Computed values

Q: What does HSE06 on r2SCAN geometries give for a Ga atom (bonded to 4 O; 3.76 Å from the defect) at an O vacancy (charge 0; the missing O was bonded to 1 Ga and 2 Zn; nearest metals Ga at 1.4 Å, Zn at 1.8 Å, Ga at 2.9 Å, Zn at 3.1 Å and Ga at 3.8 Å) in amorphous InGaZnO4 with a low mass density of 5.53 g cm⁻³ (remark: such values missed their lab check; a learned potential made the glass)?
A: The ⁷¹Ga quadrupole coupling constant (C_Q) is -14.6 MHz.